DFT results

bare Mo(110) surface, surface Mo atom (bonded to 10 Mo, and to C of the adsorbate; level with the adsorbate-free surface's top heavy atom) beside intact adsorbed HCOOH, adsorbate coverage of 0.89 per nm²
functional: PBEsol ΔSCF on r²SCAN+rVV10 geometries
Mo 3d5/2 core-electron binding energy (CEBE) from EF on a scale anchored to one measured line: 227.58 eV
Mo 3d5/2 binding energy shift relative to the substrate peak: -0.32 eV